Computed values

Cu3Pt (space group Cmmm) was studied in r2SCAN+D3(BJ)-ATM+SOC, where its electronic DOS in a window of about ±0.2 eV centered on the Fermi energy equals 0.339 states/eV per atom and its mean Fermi speed equals 6.562 10⁵ m/s.
NbSiP (space group P4/nmm) (+3% shear strain between [001] and [110]) was studied in AM05, where its electronic DOS in a window of about ±0.2 eV centered on the Fermi energy equals 0.189 states/eV per atom, its ΔE vs. the undeformed cell equals 1.412 meV atom⁻¹ and its shearing stress (τ) equals 1.641 GPa.
Within optB88-vdW, AuPd3 (space group Cmmm) is found to have an electronic DOS in a window of about ±0.2 eV centered on the Fermi energy of 1.493 states/eV per atom.
Within DFT-HSE06, InZnY2 (space group Fm-3m) (+1.5% biaxial strain in the (110) plane) is found to have an electronic DOS in a window of about ±0.2 eV centered on the Fermi energy of 0.531 states/eV per atom, a mean Fermi speed of 4.631 10⁵ m/s, a ΔE vs. the undeformed cell of 4.328 meV atom⁻¹ and an average in-plane stress (tensile positive) of 1.869 GPa.
osbornite (TiN) (+2% biaxial strain in the (111) plane, other dimensions held) was studied in DFT-HSE06, where its electronic DOS in a window of about ±0.2 eV centered on the Fermi energy equals 0.339 states/eV per atom, its mean Fermi speed equals 8.825 10⁵ m/s, its ΔE vs. the undeformed cell equals 16.87 meV atom⁻¹ and its average in-plane stress (tensile positive) equals 13.79 GPa.
Within HLE17, Nb3V2CN4 (space group P3m1) is found to have an electronic DOS in a window of about ±0.2 eV centered on the Fermi energy of 0.397 states/eV per atom.
RhSrGe3 (space group I4mm) (at 7.5 GPa) was studied in DFT-r2SCAN, where its electronic DOS in a window of about ±0.2 eV centered on the Fermi energy equals 0.316 states/eV per atom.
Within DFT-HSE06, BeCu2 (space group I4/mmm) is found to have an electronic DOS in a window of about ±0.2 eV centered on the Fermi energy of 0.203 states/eV per atom, a polycrystalline shear modulus in the Voigt-Reuss-Hill approximation of 67.37 GPa, a Hill-averaged Young's modulus of 173.8 GPa, a single-crystal elastic constant C11 of 191.0 GPa, a single-crystal elastic constant C12 of 105.3 GPa and a single-crystal elastic constant C13 of 116.8 GPa.
LaYSi2 (space group Pmc21) was studied in DFT-PBEsol, where its electronic DOS in a window of about ±0.2 eV centered on the Fermi energy equals 0.670 states/eV per atom, its polycrystalline shear modulus in the Voigt-Reuss-Hill approximation equals 53.72 GPa, its Hill-averaged Young's modulus equals 132.8 GPa, its Poisson's ratio (Hill) equals 0.236, its longitudinal wave speed c_L in a polycrystal equals 5.511 km/s and its speed of sound (shear waves, polycrystal) equals 3.239 km/s.
InCu7 (space group Fm-3m) was studied in DFT-HSE06, where its electronic DOS in a window of about ±0.2 eV centered on the Fermi energy equals 0.161 states/eV per atom.
Within DFT-PBEsol, L12 MnNi3 (space group Pm-3m) (-1% uniaxial strain along [001]) is found to have an electronic DOS in a window of about ±0.2 eV centered on the Fermi energy of 1.140 states/eV per atom, a mean Fermi speed of 2.381 10⁵ m/s, a spin polarisation in the vicinity of the Fermi level of 14.41 %, a max. atomic spin moment m_s of 3.041 Bohr magnetons, a ΔE vs. the undeformed cell of 0.594 meV atom⁻¹ and a stress along the uniaxial loading direction (positive for tension) of -1.719 GPa. When unstrained MnNi3 (Pm-3m) is measured, the ordered moment is 3.2 μB (for Mn, ordered alloy).
Within DFT-PBEsol, A15 Nb3Ge (space group Pm-3n) (+3% uniaxial strain along [001]) is found to have an electronic DOS in a window of about ±0.2 eV centered on the Fermi energy of 1.159 states/eV per atom and a stress along the uniaxial loading direction (positive for tension) of 5.472 GPa.
Within OFR2, RhWZr2 (space group P4/mmm) is found to have an electronic DOS in a window of about ±0.2 eV centered on the Fermi energy of 0.675 states/eV per atom and a mean Fermi speed of 3.761 10⁵ m/s.
Ti2SiPTe2 (space group P-4m2) (on the lattice of Hf2SiPTe2) was studied in DFT (LDA), where its electronic DOS in a window of about ±0.2 eV centered on the Fermi energy equals 0.349 states/eV per atom.
Au3W (space group P63/mmc) was studied in DFT-r2SCAN, where its electronic DOS in a window of about ±0.2 eV centered on the Fermi energy equals 0.801 states/eV per atom.
Ni3FeS4 (space group P-43m) was studied in r2SCAN+rVV10 (remark: doubtful), where its electronic DOS in a window of about ±0.2 eV centered on the Fermi energy equals 0.520 states/eV per atom, its spin polarisation in the vicinity of the Fermi level equals 64.31 % and its max. atomic spin moment m_s equals 2.262 Bohr magnetons.